Calculations on the second intermediate in the aqueous cleavage of the Si-C bond of Si(OH)3-CH2SiH3 (a cluster model of SiC or SiCO) by HF (3 further explicit waters, etchant at 1 mol/L, dissociative path; at this point: with the bond broken and nothing in its place) with B3LYP-D4/C-PCM yield a r(Si–C_leaving) of 3.749 Å.
With optB88-vdW//rev-vdW-DF2, we obtain for the elementary step AlH3Cl* → AlH3* + Cl* on the Al-terminated (110) surface of γ-TiAl (remark: this method puts whole depositions too far uphill; a bond is so stretched that an adsorbate may be little more than its pieces) a reaction energy at infinite separation of the adsorbed species of 0.62 eV.
With harmonic transition-state theory on RPBE//rev-vdW-DF2, we obtain for CH3C(CH2)CH3(ads) → CH3C(CH2)CH2(ads) + H(ads) on the Cu(111) surface a log10 of the reverse reaction rate per site in s⁻¹ at unit coverages and 300 °C of 8.9 and a log10 of the reactive sticking coefficient at 300 °C of -17.1.
Calculations on the gas-phase dissociation TiCl3(OtBu)⁺ → TiCl2(OtBu) + Cl⁺ with ωB97M-V//ωB97X-D3(BJ) (remark: not checked against measurements; the ion is at best metastable) yield an energy of dissociation at 0 K of 6.79 eV.
With ωB97M-V//r²SCAN+rVV10, we obtain for the reaction Zr* + F* + Sn(acac)2(g) → Zr(acac)* + SnF(acac)(g) at a top Zr atom (originally bonded to 6 F) on amorphous ZrF4 (1.39 nm² cell) (remark: not checked against measurements; one site of one small amorphous model) a reaction energy ΔE for taking up the ligand of -0.96 eV.
With rev-vdW-DF2, we obtain for AlH(CH3) adsorbed on Al-terminated θ-CuAl2(001) precovered with 2.2 acac per nm² (1.83 nm² cell, acac: acetylacetonate) (remark: the surface itself rearranges; the layer has a lower arrangement that the search missed) a shortest adsorbate-to-substrate Al–Cu bond distance of 2.55 Å, a minimum Al-Al bond length between adsorbate and surface of 2.69 Å, a shortest adsorbate-to-substrate H–Al bond distance of 1.76 Å, an intra-adsorbate Al–C bond length of 1.97 Å, an intra-adsorbate C–H bond length of 1.10 Å and an intra-adsorbate Al–H bond length of 1.74 Å.
With TASK on r²SCAN geometries, we obtain for Ge (Fd-3m) with Bi on 1.85% of the Ge sites (8.1×10²⁰ cm⁻³) (periodic array of neutral dopants, at the undoped r2SCAN lattice, no spin-orbit coupling, conduction band edge taken at L) (remark: not checked against measurements) a dopant-induced VB edge shift (host-core reference) of -0.037 eV, a spectral weight retained by the valence band edge of 99 %, a VBM weight on Bi of 3.0 %, a doping-induced conduction band edge shift (aligned at the host cores) of -0.102 eV, a Bloch spectral weight of the CB edge of 95 % and a proportion of the CBM wavefunction residing on Bi of 4.0 %.
Calculations on wurtzite AlN with Mg on 8.33% of the cation sites and Hf on 8.33% of the cation sites ((0001) film at 0% biaxial strain, one quasi-random Al40Mg4Hf4N48 cell, single domain) with r²SCAN+rVV10 yield a frozen-ion piezoelectric stress coefficient e33 of -0.43 C/m², an e33 (internal-strain contribution) of 2.34 C/m² and a clamped-ion elastic modulus C33 of 432 GPa.
Calculations on dissociative ionization of gas-phase WHF4 by electron impact to give WF4⁺ + H + 2e⁻ with B2GP-PLYP-D3(BJ)//ωB97X-D3(BJ) (remark: not checked against measurements) yield a thermodynamic threshold energy at 0 K of 11.22 eV.
With HISS, we obtain for an Ir(Ga) center in hexagonal gallium nitride (N↑ − N↓ equivalent to 0 μB at q = +2 and 1 μB at q = +1) (remark: this method missed its lab check) a trap level Et − Ev (+2/+1) of 1.56 eV and a trap depth Ec − Et (+2/+1) of 2.50 eV.
Calculations on Pca21-phase HfO2 doped with 6.25% La and 6.25% Gd (cation-site basis) and containing 3.12% compensating O vacancies (O-site basis) (zero stress, single Hf28La2Gd2O62 SQS cell, homogeneous polarization switching with polar and spacer layers interchanged) with GGA-PBEsol (remark: not checked against measurements; includes an atom's hop to another site) yield an energy barrier to polarisation reversal, ΔEb of 57.7 meV per formula unit, a total energy change on polarization reversal with the dopant configuration frozen of 38.8 meV per formula unit and a spontaneous polarisation along c, taken as half the switched charge of 43.6 μC/cm².
Calculations on monoclinic Al9Ir2 (space group P21/c, monoclinic) (structure optimized with r2SCAN, axes chosen so that c > b > a) with HSE06 + Boltzmann transport with a constant mean free path (remark: not checked against measurements) yield an orbital MR (B ⊥ I, Bλ = 100 T nm, three-axis average) of 2.0 %, an orbital MR (B ⊥ I, Bλ = 1000 T nm, three-axis average) of 51 %, a longitudinal orbital MR ratio [ρ(B) − ρ(0)]/ρ(0) at Bℓ = 100 T nm, three-axis mean of 1.0 % and a longitudinal orbital MR ratio [ρ(B) − ρ(0)]/ρ(0) at Bℓ = 1000 T nm, three-axis mean of 23 %.